- alpha-quartz SiO2 in P3221, interstitial As: r2SCAN As–O nearest-neighbour bond length for charge +3 1.71 angstrom, As–O nearest-neighbour bond length for charge +2 2.12 angstrom, As–O nearest-neighbour bond length for charge 0 1.84 angstrom, As–O nearest-neighbour bond length for charge -1 1.93 angstrom, As–Si nearest-neighbour bond length for charge -2 2.30 angstrom, As–Si nearest-neighbour bond length for charge -3 2.39 angstrom
- Zn solute at the Cu Σ5(210)[001] STGB (fcc), occupying Cu lattice sites, 3.5 solutes per nm²: r2SCAN minimum Zn-Cu distance 2.63 angstrom, QTAIM (Bader) atomic charge of the Zn solute 0.27 e, segregation-induced normal expansion of the grain boundary, relative to the undecorated boundary 0.08 angstrom
- Si dangling bond back-bonded to three O atoms near the interface of SiO2 on Si0.75Ge0.25(001) strained to Si, 3.6 Å into the amorphous SiO2 from interface 2, total charge 0, reaction: Si• + H2 → Si-H + H: r2SCAN + harmonic transition-state theory (remark: one path at one site in one model; only H's modes are counted; no tunnelling; the same calculation in HSE06 missed its lab check) kH/kD for the forward reaction at 125 °C 5.1, kH/kD for the forward reaction at 400 °C 3.0
- cubic GeSi in No. 216, recoiling Si atom, single 9.95 eV recoil event, 4 Ge nearest neighbours, 144-atom supercell at 0 K, initial velocity ~3° from [-1-1-1] and 68° from the vector to one of those neighbours, aimed to miss the Ge atom 4.1 Å ahead by 2.1 Å: r2SCAN molecular dynamics elapsed time t at peak PE 286.2 fs, distance between the recoiling atom and its original site at the time of maximum PE 5.06 angstrom, d_min(Ge–Ge) reached in the cell 2.83 angstrom, shortest Ge-Si interatomic distance in the supercell during the trajectory 2.24 angstrom, d_min(Si–Si) reached in the cell 2.39 angstrom
- amorphous InGaZnO_x (In/Ga/Zn molar ratio 2/2/1), O atom (bonded to 3 Ga; 3.15 Å from the defect) at interstitial H (charge -1; as a hydroxyl; nearest metals Ga at 2.4 Å, Zn at 2.6 Å, Zn at 2.6 Å, In at 2.8 Å and Ga at 2.9 Å): r2SCAN (remark: not checked against measurements; a learned potential made the glass; it may ionize in a larger cell; metals trap two of the electrons, and in HSE06 such forms are almost never as stable as charge +1; without the cell's charged background, about 0.2 eV higher per unit of positive charge; with the core hole its sign may differ) initial-state ΔBE(O 1s) vs. the O mean in the defect-free film 0.55 eV, O 1s BE shift (initial state only, same atom, defective minus pristine) 0.00 eV
- surface reaction Ti(CH3)Cl2_ads → TiCl2_ads + CH3_ads on C54 TiSi2(111), Si termination: harmonic transition-state theory on optB88-vdW//rev-vdW-DF2 (remark: the same calculation in rev-vdW-DF2 missed its lab check on barriers) log10 of the backward rate constant in site⁻¹ s⁻¹ at 300 °C and unit coverages 8.3
- 3C-SiC in F-43m, Ru on C's site: r2SCAN net atomic charge of Ru from Bader analysis, defect charge state +2 -1.06 e, net atomic charge of Ru from Bader analysis, defect charge state 0 -2.25 e
- β-Si3N4(0001) (6.0 NH2/nm², 6.0 NH/nm²), surface Si atom (bonded to 3 N, and to Si of the adsorbate; 1.4 Å below the adsorbate-free surface's top heavy atom) beside reacted SiCl2 (turned into Cl2H2NSi (with NH2 from the slab, on Si)), at a coverage of 0.67/nm²: r2SCAN+rVV10 (remark: other products may be lower) smallest bonded Si–N distance 1.71 angstrom, longest Si-N bond distance 1.73 angstrom, bond distance r(Si–Si) to the adsorbate 2.38 angstrom